1. Au₃Si (Pmmm): PBEsol (remark: doubtful) c 5.538 Å
2. Cd₃BeS₂Se₂ (R3m), biaxially strained by +0.5% in the (101̄0) plane: r2SCAN c 40.70 Å, theoretical density 4.870 g cm⁻³, ⟨d_NN⟩ 2.419 Å, shortest Cd nearest-neighbour distance 2.521 Å, longest Cd–neighbour distance in the first coordination sphere 2.634 Å, ε_⊥ (normal to the (101̄0) plane) -0.562 %